Computed values

rhombohedral BiAlO₃ [R3c, #161] by HSE06 → computed least direct gap 4.14 eV